DFT results

antimony triiodide/gallium selenide bilayer
functional: r2SCAN+rVV10 with HSE06 band edges
conduction band step from GaSe to SbI3: -0.675 eV